| compound | space group | case | theory | remark | result | experiment |
|---|---|---|---|---|---|---|
| In2Te3 | Cc | - | r2SCAN+rVV10 | - | bulk modulus B 25 GPa | - |
| Y4Bi3Te | I4/mmm | - | r2SCAN | - | minimum plasma energy over polarizations 3.25 eV; principal plasma energy ratio ħω_p,mid/ħω_p,max 1; solar-weighted absorptance of a planar surface 61 %; daylight transmittance at a film thickness of 10 nm 36 %; quasi-static Q$_{LSPR}$ (−ε$_{1}$/ε$_{2}$) at 633 nm 0.00; optical reflectance for 633 nm light 37 % | - |
| BeCdGe$_{2}$P$_{4}$ | I$\bar{4}$ | - | r2SCAN | - | magnetic moment per atom 0.00 μB/atom | - |
| Ag$_{2}$Ga$_{2}$Te$_{3}$S | C2 | - | r2SCAN+rVV10 | - | lattice thermal conductivity along the most conductive direction at room temperature (BTE, r2SCAN) 0.84 W/m·K | - |
| Mo$_{3}$B$_{2}$ | P4/mbm | - | r2SCAN | - | formation energy per atom -0.40 eV per atom | - |
| Y6RuO12 | R-3 | - | r2SCAN | - | volume per atom 13.4 Å³ per atom | - |
| Sr(N3)2 | Fddd | wavelength: 589 | HSE06 with independent particles, at 589 nm | - | real part of the refractive index at 589 nm from HSE06 bands (provided the direct gap exceeds the photon energy) 1.88; HSE06 birefringence at 589 nm (if below the direct band gap) 0.639 | - |
| orthorhombic zinc germanium dinitride | - | - | strained cells' levels (r2SCAN, without spin-orbit coupling) | - | conduction-band deformation potential 6.9 eV | - |
| Rb$_{2}$VO$_{3}$ | Cmce | - | r2SCAN+U | - | shear modulus of elasticity 16 GPa; Young's modulus (Y) 43 GPa | - |
| Ca2ScSbO6 | P21/c | - | G₀W₀@r2SCAN (with r2SCAN's spin-orbit coupling added) | - | calculated minimum direct band gap (G0W0+SOC) 6.89 eV; calculated direct QP gap minus fundamental QP gap (G_0W_0, SOC included) 0.20 eV | - |
| Sc8C3OS4 | R-3m | - | r2SCAN | - | volume per atom 14.9 Å³ per atom | - |
| wurtzite magnesium telluride | P6$_{3}$mc | (21$\bar{3}$0) face | r2SCAN+rVV10 | - | surface energy per unit area 0.44 J/m² | - |
| PrP$_{3}$O$_{9}$·5H$_{2}$O | P$\bar{1}$ | - | r2SCAN+rVV10 | - | bulk modulus B 43 GPa | - |
| Y4O4S3 | Amm2 | - | r2SCAN+rVV10 | - | theoretical density 4.66 g cm⁻³; decomposition energy (negative if stable) 24 meV per atom; cohesive energy per atom 6.67 eV per atom | - |
| NiTe$_{2}$O$_{5}$ | Pnma | - | r2SCAN+U | - | maximum local moment m$_{max}$ 1.70 Bohr magnetons; magnetisation μ$_{0M}$ 0.00 T; energetic preference for ferromagnetism over the lowest-lying alternative ordering -4 meV per magnetic atom | - |
| Sc5Ni2 | C2/c | - | r2SCAN with the coupling to phonons | - | r2SCAN Sommerfeld coefficient 36.25 mJ/(mol K²) | - |
| Bi$_{2}$Ge$_{3}$O$_{9}$ | P6$_{3}$/m | - | HSE06+D3 | - | calculated band gap 4.60 eV | - |
| Y$_{2}$PbTe | P4/mmm | - | HSE06 | - | calculated band gap 0.00 eV | - |
| Ca$_{2}$MgAl$_{2}$Si$_{3}$O$_{12}$ | P$\bar{1}$ | - | r2SCAN | - | bulk modulus B 132 GPa | - |
| SbSiSe | P$\bar{1}$ | - | r2SCAN+rVV10 | - | magnetic moment per atom 0.00 μB/atom | - |
| ordered Mg$_{0.25}$Hg$_{0.75}$Te | P$\bar{4}$3m | - | r2SCAN | - | volume per atom 35.1 Å³ per atom | - |
| scandium sesquisulfide (Sc$_{2}$S$_{3}$) | Fddd | - | HSE06 | - | calculated band gap 1.99 eV | band gap 2.8 eV |
| Mg$_{2}$Cd$_{2}$TeSe$_{3}$ | C2 | - | Boltzmann equation in r2SCAN+rVV10 | - | relative coherence contribution to the lattice thermal conductivity at room temperature (BTE, r2SCAN) 1.68 %; lattice thermal conductivity anisotropy ratio κ$_{max}$/κ$_{min}$ at room temperature (BTE, r2SCAN) 1.10; lattice thermal conductivity along the least conductive direction at room temperature (BTE, r2SCAN) 4.20 W/m·K; mean relative phonon linewidth at room temperature (BTE, r2SCAN) 1.36 %; average lattice thermal conductivity at room temperature (r2SCAN+rVV10) 4.39 W/m·K | - |
| Th$_{2}$Se$_{2}$S | R$\bar{3}$m | - | rev-vdW-DF2 | - | theoretical density 7.63 g cm⁻³; decomposition energy (negative if stable) 145 meV per atom; density of states at the Fermi level 0.52 per eV per atom | - |
| ordered Mg$_{0.125}$Cd$_{0.875}$O | P3m1 | - | r2SCAN with the gap of HSE06, with independent particles | - | largest principal value of the long-wavelength refractive index n$_{∞}$ 2.15; single-oscillator energy E$_{0}$ 3.6 eV | - |
| Y2MgS3 | P-3m1 | (10-13) surface | r2SCAN | - | surface energy per unit area 0.76 J/m² | - |
| BaY2Si3O10 | P21/m | - | PBE0 | - | magnetic moment per atom 0.00 μB/atom | - |
| β-VTeO$_{4}$ | - | temperature: 300 | Boltzmann equation in PET-OMat, on a structure that the potential relaxed and DFT didn't | without scattering by spins | BTE-calculated LTC along the b axis at room temperature using a machine-learning force field (MLFF) 2.44 W/m·K; c-axis lattice thermal conductivity at room temperature from the Boltzmann transport equation with a machine-learned potential 3.66 W/m·K | - |
| Zn2InSbO6 | R3 | - | r2SCAN | without LO-TO splitting | maximum zone-center phonon frequency (no LO-TO splitting) 701 cm^-1 | - |
| Ce$_{3}$HfSb$_{5}$ | P6$_{3}$/mcm | - | r2SCAN | - | bulk modulus B 62 GPa | - |
| alpha-trimagnesium dibismuthide | P$\bar{3}$m1 | - | r2SCAN | - | calculated minimum direct energy gap 0.42 eV | - |
| ZnIn$_{2}$SnO$_{6}$ | Ibca | - | HSE06 | - | magnetic moment per atom 0.00 μB/atom | - |